Calculated properties

With harmonic transition-state theory on RPBE//rev-vdW-DF2, we obtain for the reaction HI* + O* → OH* + I* on Al-terminated θ-CuAl2(001) (remark: a lower minimum than the products' lies just after the saddle) a log10 of the reverse rate constant in s⁻¹ at 300 °C, per site at unit coverages of 6.1.

Calculations on the reaction Mo((CH3)3CNH)((CH3)3CN)(NH2)* → Mo((CH3)3CNH)((CH3)3CN)(NH)* + H* on Mo/N-terminated β-Mo2N(001) with harmonic transition-state theory on r2SCAN+rVV10//rev-vdW-DF2 (remark: the same calculation in rev-vdW-DF2 missed its lab check on barriers) yield a log10 of the reverse rate constant in s⁻¹ at 300 °C, per site at unit coverages of 2.0.

Calculations on the reaction ZrI4* + SiCl3* → ZrI3* + SiCl3I* on Si-terminated ZrSi2(021) (axes c < a < b) with harmonic transition-state theory on optB88-vdW//rev-vdW-DF2 (remark: the same calculation in rev-vdW-DF2 missed its lab check on barriers; close to its periodic image, so may depend on the cell's size; a lower minimum than the products' lies just after the saddle) yield a log10 of the reverse rate constant in s⁻¹ at 300 °C, per site at unit coverages of 13.1.

With harmonic transition-state theory on rev-vdW-DF2, we obtain for the elementary step SiH2Cl2* + * → SiH2Cl* + Cl* on Ru(0001) (remark: this method missed its lab check on barriers; it probably has a faster way to split; no saddle was found on the path; a reactant or product has no intact minimum) a log10 of the reverse rate constant in s⁻¹ at 300 °C, per site at unit coverages of -13.7.

Calculations on the reaction Co(Cp)* + H* → Co* + CpH* on Al/Co-terminated CoAl(110) with harmonic transition-state theory on optB88-vdW//rev-vdW-DF2 (remark: the same calculation in rev-vdW-DF2 missed its lab check on barriers; the program warned about an electronic state; the saddle is only one stage's, and another may be higher; the barrier may be too low, as DFT didn't follow the whole path; DFT didn't follow the whole path) yield a log10 of the reverse rate constant in s⁻¹ at 300 °C, per site at unit coverages of 4.7.

Calculations on the elementary step SiCl(CH3)2* + * → Si(CH3)2* + Cl* on Mo(110) with harmonic transition-state theory on RPBE//rev-vdW-DF2 (remark: no saddle was found on the path; a reactant or product has no intact minimum) yield a log10 of the reverse rate constant in s⁻¹ at 300 °C, per site at unit coverages of 6.7.

Calculations on the elementary step H2* → 2H* on Rh(111) with a Cl precoverage of 4.0 × 10¹⁴ atoms/cm² (1.01 nm² cell) with harmonic transition-state theory on rev-vdW-DF2 (remark: this method missed its lab check on clean surfaces' barriers) yield a log10 of the reverse rate constant in s⁻¹ at 300 °C, per site at unit coverages of 10.7 and a log10(sr) at 300 °C, with sr the reactive sticking coefficient without blocking by the layer of 0.0.

With harmonic transition-state theory on r2SCAN+rVV10//rev-vdW-DF2, we obtain for the surface dissociation step AlHCl* + * → AlH* + Cl* on Al/Ir-terminated IrAl(110) (remark: the same calculation in rev-vdW-DF2 missed its lab check on barriers) a log10 of the reverse rate constant in s⁻¹ at 300 °C, per site at unit coverages of 11.3.

With harmonic transition-state theory on r2SCAN+rVV10//rev-vdW-DF2, we obtain for the reaction Ti(N(CH3)2)4* → Ti(N(CH3)2)3* + N(CH3)2* on Si-terminated C54-TiSi2(111) precovered with 8.8 Si per nm² (1.82 nm² cell) (remark: the same calculation in rev-vdW-DF2 missed its lab check on clean surfaces' barriers; the surface itself rearranges; the barrier may be far too high, as the path may not begin at the reactant's lowest pose; the search may have missed a lower arrangement of the layer; DFT didn't follow the whole path) a log10 of the reverse rate constant in s⁻¹ at 300 °C, per site at unit coverages of -0.2.

Calculations on the reaction SiFI2* → SiI2* + F* on Si-terminated NbSi2(10-12) with harmonic transition-state theory on RPBE//rev-vdW-DF2 (remark: the surface itself rearranges) yield a log10 of the reverse rate constant in s⁻¹ at 300 °C, per site at unit coverages of 9.1.

With harmonic transition-state theory on rev-vdW-DF2, we obtain for the reaction COH* → OH* + C* on Si-terminated TaSi2(10-12) (remark: this method missed its lab check on barriers; the surface itself rearranges) a log10 of the reverse rate constant in s⁻¹ at 300 °C, per site at unit coverages of -1.4.

With harmonic transition-state theory on RPBE//rev-vdW-DF2, we obtain for the decomposition of adsorbed SiH2I2 to adsorbed SiHI2 and adsorbed H on silicon-terminated tetragonal MoSi2(112) with 16.9 extra silicon atoms preadsorbed per square nanometer (1.24 nm² cell) (remark: the surface itself rearranges; the layer rearranges into a lower form than its reference; the layer has a lower arrangement that the search missed; counts from the reactant's rearranged layer; a lower path, on which other bonds change too, may exist) a log10 of the reverse rate constant in s⁻¹ at 300 °C, per site at unit coverages of -0.6.

Calculations on the reaction AlH(CH3)2Br* + TiBr3* → Al(CH3)2Br* + TiHBr3* on Al-terminated γ-TiAl(110) with harmonic transition-state theory on RPBE//rev-vdW-DF2 (remark: close to its periodic image, so may depend on the cell's size; the barrier may be far too high, as the path may not begin at the reactant's lowest pose; only an estimate, as no saddle converged) yield a log10 of the reverse rate constant in s⁻¹ at 300 °C, per site at unit coverages of 1.5.

Calculations on the reaction Al(Me-amd)I2* → AlI2* + Me-amd* on Al/Sc-terminated Al3Sc(111) (Me-amd: N,N'-dimethylacetamidinate) with harmonic transition-state theory on RPBE//rev-vdW-DF2 (remark: DFT didn't follow the whole path) yield a log10 of the reverse rate constant in s⁻¹ at 300 °C, per site at unit coverages of 7.0 and a log10 of the reactive sticking coefficient at 300 °C of -15.7.

With harmonic transition-state theory on rev-vdW-DF2, we obtain for the reaction SiIN(C(CH3)(NCH(CH3)2))(CH(CH3)2)* → iPr-amd* + SiI* on Ni-terminated δ-Ni2Si(100) (axes b < a < c) (iPr-amd: N,N'-diisopropylacetamidinate) (remark: this method missed its lab check on barriers; a bond is so stretched that an adsorbate may be little more than its pieces; the surface itself rearranges; the barrier may be too low, as DFT didn't follow the whole path) a log10 of the reverse rate constant in s⁻¹ at 300 °C, per site at unit coverages of 5.2.

With harmonic transition-state theory on RPBE//rev-vdW-DF2, we obtain for the reaction Ru(dmbd)(CO)3* → Ru(dmbd)(CO)2* + CO* on Al-terminated RuAl(100) (dmbd: 2,3-dimethylbutadiene) a log10 of the reverse rate constant in s⁻¹ at 300 °C, per site at unit coverages of -6.6 and a log10 of the reactive sticking coefficient at 300 °C of -16.7.

Calculations on the reaction CoCp(CO)* → Co(CO)* + (Cp)* on Co/Si-terminated CoSi(100) with harmonic transition-state theory on r2SCAN+rVV10//rev-vdW-DF2 (remark: the same calculation in rev-vdW-DF2 missed its lab check on barriers; the energy of spin polarization is rev-vdW-DF2's; the slab's lower magnetic state isn't used) yield a log10 of the reverse rate constant in s⁻¹ at 300 °C, per site at unit coverages of 10.5.

Calculations on the reaction SiH3OC(CH3)(CHC(CH3)(O))* → SiH2OC(CH3)(CHC(CH3)(O))* + H* on Sc/Si-terminated ScSi(010) (axes c < a < b) with harmonic transition-state theory on RPBE//rev-vdW-DF2 (remark: the program warned about an electronic state; it probably has a faster way to split) yield a log10 of the reverse rate constant in s⁻¹ at 300 °C, per site at unit coverages of 7.1.

Calculations on the TiF4 + AlI3 → AlFI3 + TiF3 reaction with all species adsorbed on Al-terminated Al3Ti(110) with harmonic transition-state theory on r2SCAN+rVV10//rev-vdW-DF2 (remark: the same calculation in rev-vdW-DF2 missed its lab check on barriers; may include the slab's own magnetism; only an estimate, as no saddle converged; further bonds break past the saddle) yield a log10 of the reverse rate constant in s⁻¹ at 300 °C, per site at unit coverages of 1.4.

Calculations on the elementary step *SiIN(C(CH3)(NCH(CH3)2))(CH(CH3)2) → *iPr-amd + *SiI on NiSi(111) (Ni/Si-terminated) (iPr-amd: N,N'-diisopropylacetamidinate) with harmonic transition-state theory on optB88-vdW//rev-vdW-DF2 (remark: the same calculation in rev-vdW-DF2 missed its lab check on barriers; the saddle has no imaginary mode on a rigid slab; the saddle is mainly another motion than the bond's breaking) yield a log10 of the reverse rate constant in s⁻¹ at 300 °C, per site at unit coverages of 2.2.

With harmonic transition-state theory on optB88-vdW//rev-vdW-DF2, we obtain for the reaction Ir(cyclo[CH2CHCHCHCHCH])(MeCp)* → Ir(MeCp)* + cyclo[CH2CHCHCHCHCH]* on Ir(211) (remark: the same calculation in rev-vdW-DF2 missed its lab check on barriers; an earlier saddle may be higher) a log10 of the reverse rate constant in s⁻¹ at 300 °C, per site at unit coverages of 6.0.

With harmonic transition-state theory on rev-vdW-DF2, we obtain for the dissociation step *Al(CH3)Cl2 → *AlCl2 + *CH3 on the (111) facet of Ni (remark: this method missed its lab check on barriers; no saddle, as the path falls straight to the products) a log10 of the reverse rate constant in s⁻¹ at 300 °C, per site at unit coverages of 9.6 and a log10 of the reactive sticking coefficient at 300 °C of 0.0.

With harmonic transition-state theory on RPBE//rev-vdW-DF2, we obtain for breakup of surface-bound Cl2 into 2 adsorbed Cl on CoSi2(111) terminated by Si (remark: no saddle, as the path falls straight to the products; a reactant or product has no intact minimum) a log10 of the reverse rate constant in s⁻¹ at 300 °C, per site at unit coverages of -12.8.

Calculations on the reaction Hf(N(CH3)2)2(NH3)* → Hf(N(CH3)2)(NH3)* + N(CH3)2* on Hf/N-terminated HfN(100) with harmonic transition-state theory on rev-vdW-DF2 (remark: this method missed its lab check on barriers; the program warned about an electronic state; a lower minimum than the products' lies just after the saddle) yield a log10 of the reverse rate constant in s⁻¹ at 300 °C, per site at unit coverages of 8.4.

Calculations on I atom transfer from adsorbed SiBrI3 to the Si-terminated (112) surface of tetragonal WSi2, leaving SiBrI2* with harmonic transition-state theory on optB88-vdW//rev-vdW-DF2 (remark: the same calculation in rev-vdW-DF2 missed its lab check on barriers) yield a log10 of the reverse rate constant in s⁻¹ at 300 °C, per site at unit coverages of 9.6 and a log10 of the reactive sticking coefficient at 300 °C of 0.0.

With harmonic transition-state theory on RPBE//rev-vdW-DF2, we obtain for the scission of surface-bound OH into adsorbed H and O on the Si-terminated (011) plane of PtSi (Miller indices referred to axes with b < a < c) (remark: the surface itself rearranges) a log10 of the reverse rate constant in s⁻¹ at 300 °C, per site at unit coverages of 3.7.

With harmonic transition-state theory on RPBE//rev-vdW-DF2, we obtain for splitting of chemisorbed AlBr2 into adsorbed AlBr and a bromine adatom on Al-terminated Al3Ta(110) (remark: the surface itself rearranges) a log10 of the reverse rate constant in s⁻¹ at 300 °C, per site at unit coverages of 11.9.